formula  symmetry  system  method  remark  spin polarisation near the Fermi level [%]
MnFeNiO4  Imma  -  PBE  doubtful: the average over energy may be far from the value at the Fermi level itself, and can even change the other way  79.92
LiFe6SnGe3  R3m  (0001) in-plane biaxial strain of -0.8%  PBEsol  doubtful  -51.30